Computed values

amorphous SiO2 with a free OH density of 1.4 nm⁻², etch step (*O)3Si(OH) + H2O(g) + H2O(g) → (*O)2Si(OH)2 + *OH + H2O(g) (H2O breaking the Si-O back bond, with a second H2O as the proton's relay), at the Si that starts bonded to O at 1.62, O at 1.63, O at 1.65 and O at 1.66 Å, whose 1.66 Å bond breaks, 1.45 nm² cell by transition-state theory on HSE06-D3(BJ)//r²SCAN+rVV10 with a ωB97M-V cluster correction (remark: r2SCAN+rVV10 missed its lab check on barriers; one patch of a glass that a learned potential made; one site of one small amorphous model; the barrier may be largely the molecule's release from another site; the surface is metastable, as it has a lower form) => base-10 logarithm of the first-order rate constant in s⁻¹ for reaction of the adsorbed reactant at 25 °C 4.1, base-10 logarithm of the first-order rate constant in s⁻¹ for reaction of the adsorbed reactant at 250 °C 7.4, base-10 logarithm of the first-order rate constant in s⁻¹ for reaction of the adsorbed reactant at 600 °C 9.2